r2SCAN+rVV10 predicts that a sheet of germanium(II) iodide (space group P6$_{3}$mc) (4-layer) has a hole effective mass (harmonic mean over directions) of 1.288 m_0. PET-OMat-S (machine-learned potential) gives HfTa$_{3}$Mn$_{2}$Au$_{18}$ (space group I4mm) a volume per atom of 18 Å3/atom. GGA-PBEsol predicts that the (010) face of Y$_{2}$Fe$_{2}$CSn$_{2}$ (space group C2/m) (film 10.1 angstroms in thickness) has a mean nearest-neighbor separation of 2.174 angstrom, a film thickness measured between the outermost atomic centers of 8.611 angstrom and a min. internuclear distance of 1.730 angstrom. HSE predicts that the point defect Ni$_{Si}$ (6-fold site) in TiCoSi$_{4}$ (space group R-3m) (substituted fraction x = 1/16) (remark: doubtful: it includes the strain energy of another functional's geometry) has a substitution energy E$_{sub}$ of 1.1 eV.